Computed values

| Crystal | Method | Remark | Reaction energy for dissociation at 0 K [eV] |
|---|---|---|---|
| gas-phase dissociation Si(NEtMe)(OMe)2⁻ → Si(NEtMe)(OMe) + OCH3⁻ | ωB97M-V//ωB97X-D3(BJ) | not checked against measurements | 2.52 |